DFT results

Calculations on the band of the twist of CH2 bonded to C and Ru (mixed with the C-C stretch of CH bonded to two C and Pt; bend of CH bonded to two C and Pt; one mode per cell) at the reacting site after the step Pt(MeCp)Me3 → C9H15Pt* + H* (Pt(MeCp)Me3 dissociates at a C-H bond of the ring's methyl) on Ru(0001) with 0.25 ML of O in hcp hollows, (2×2) (1.0 nm² per periodic cell) with r2SCAN+rVV10 (remark: such values missed their lab check in r2SCAN+rVV10; the product may have lower forms) yield a harmonic wavenumber of 1036 cm-1 and a harmonic wavenumber with D in place of H of 785 cm-1.
With HSE06 on r2SCAN geometries, we obtain for cleavage on the (0001) plane of ZnO (P63mc) (wurtzite structure, with a stepped cut in a cell of 6.48 × 6.48 Å at 60°) (remark: not checked against measurements; may depend on the slab's thickness) a relaxed work of separation (both faces together, for the lowest structure found in r2SCAN) of 2.89 J/m².